Simulation summary

Within PBEsol at r²SCAN's lattice, interstitial B in monoclinic HfO2 [P21/c] (charge +1, C1 symmetry, local vibrational mode: the highest of 2) (remark: its lab check passed, but had no case like this) is found to have a harmonic wavenumber of 1038 cm-1.
H3PO4 attack on cluster-modeled low-k organosilicate (Si(CH3)2(OH)-OH) in water with Si-O bond rupture (microsolvated by 3 additional H2O, c(etchant) = 1 mol/L, direct path without an adduct) was studied in PBE0-D3(BJ)/SMD//B3LYP-D4 (remark: this method missed its lab check), where its Gibbs energy of the reactant complex relative to the separated reactants (25 °C) equals 6.1 kJ/mol, its Gibbs energy of the transition state relative to the separated reactants (Si-O forms, Si-O breaks and 2 H transfers, 25 °C) equals 89.8 kJ/mol and its Gibbs energy of the product complex relative to the separated reactants (25 °C) equals -3.7 kJ/mol.
Within LAK on r²SCAN geometries, a Ga atom (neighbours O at 1.87, 1.89 and 1.90 Å; H at 1.53 Å; nearest metal Ga at 3.04 Å; 1.53 Å from the defect) at interstitial H (charge -1; as H on metal; nearest metals Ga at 1.5 Å, Ga at 3.0 Å, Ga at 3.1 Å, Ga at 3.1 Å and Ga at 3.2 Å) in amorphous Ga2O3 (remark: such values missed their lab check; a learned potential made the glass; usually not the lowest form at this charge) is found to have a quadrupole coupling C_Q of ⁷¹Ga of -32.8 MHz and a field-gradient asymmetry η of 0.10.
the reaction CH3O* → CH3* + O* on Si-terminated tetragonal MoSi2(112) was studied in r²SCAN+rVV10//rev-vdW-DF2 (remark: the same calculation in rev-vdW-DF2 missed its lab check), where its activation barrier from the adsorbed reactant equals 1.99 eV.